DFT results

At the r²SCAN level, BiSbIn2O6 (R3) shows an electron effective mass of 0.84 m0.
According to HISS, La6Al2O (Fm-3m) (+0.75% uniaxial strain along [110]) has a D(E) averaged from about 0.2 eV below to about 0.2 eV above E_F of 0.713 states/eV per atom, an E_strained − E_unstrained of 0.346 meV per atom and a σ (uniaxial, tension positive) of 0.508 GPa.
According to r²SCAN, CaHN (Pnma) has a lowest ω_opt(Γ) (< 0 if imaginary) of 138.0 cm⁻¹, a relative permittivity ε_r (electronic contribution, averaged over directions) of 4.345 and a long-wavelength refractive index n_∞ averaged over polarisation directions of 2.085.
According to r2SCAN+SOC, SnPbSi (Imm2) has an average volume per atom of 31.3 Å^3/atom.
According to r²SCAN, intermetallic SrPd (R-3m) has a ΔE_f of -0.51 eV per atom.
At the HSEsol level, Hf3Se (hafnium selenide) (Cmcm) (at the lattice parameters of Ti3Se) shows a calculated band gap E_g of 0.00 eV.
According to GW (G0W0@HSE06), KBa2AsO5 (Immm) has a calculated band gap E_g of 4.45 eV.
At the r²SCAN level, ordered K0.5Li0.5GaS2 (I-4) shows an electron effective mass of 0.37 m0.
According to SevenNet-0 (machine-learned potential), lanthanum fluoroselenide (P63mc) has a Voigt–Reuss–Hill shear modulus of 21.75 GPa, a VRH Young's modulus of 58.35 GPa, an elastic modulus C11 of 95.43 GPa, an elastic modulus C12 of 52.15 GPa, an elastic modulus C13 of 38.08 GPa and an elastic modulus C33 of 105.5 GPa.
According to LDA, intermetallic MoRh (P4/mmm) has an average volume per atom of 14.0 Å^3/atom.
At the DSH level, Cd4MgS4Se (R3m) shows a calculated band gap E_g of 2.38 eV.
At the GGA-PBEsol level, KSrMgIn (F-43m) shows an incompressibility of 19 GPa.
At the TASK level, intermetallic FePtNi2 (F222) shows a D(E) averaged from about 0.4 eV below to about 0.4 eV above E_F of 0.744 states/eV per atom, a spin polarisation near the Fermi level of -65.08 % and a largest on-site spin moment of 3.379 μ_B.
At the SOGGA level, Sc2CuGa3 (P3m1) shows a calculated band gap E_g of 0.00 eV.
At the HSE level, TiMo5Ge2 (titanium molybdenum germanide) (P-4m2) shows an average volume per atom of 14.8 Å^3/atom.
According to MACE-MPA-0 (machine-learned potential), Y2ScIn3Se6 (yttrium scandium indium selenide) (C2/m) has an average volume per atom of 28.1 Å^3/atom.